First-principles data

| Compound | Space group | Case | Theory | Net spin on all the Al atoms [electrons] | Net spin on all the Mg atoms [electrons] | Net spin on all the O atoms [electrons] |
|---|---|---|---|---|---|---|
| θ-aluminum oxide | C2/m | (Mg_Al + Mg_Al) complex, charge 0, spin 1, on the Al site with 6 O at a mean 1.93 Å and the Al site with 6 O at a mean 1.93 Å, about Ci symmetry | PBEsol on HSE06 geometries | -0.02 | -0.01 | 2.03 |